Simulation summary

Cs2PdClF3 (space group Amm2)
functional: hybrid DFT (HSE06)
computed VBM–CBM gap: 3.90 eV